Within r2SCAN meta-GGA, Sc2GaAlN4 (P4/mmm) (P = 4.5 GPa) (remark: without LO-TO splitting) is found to have a top optical phonon of 769 cm⁻¹.
wurtzite beryllium monoxide (P6_3mc) (-0.75% [0001] uniaxial strain) was studied in r2SCAN meta-GGA (remark: without LO-TO splitting), where its top optical phonon equals 893 cm⁻¹. Measurements on unstrained BeO (bromellite, P63mc) find a highest zone-centre phonon of 1097 cm⁻¹ (Raman).